Ag2Cu3AuI6 (P-4m2)
functional: optB86b-vdW
magnetic moment per atom: 0.0 μ_B/atom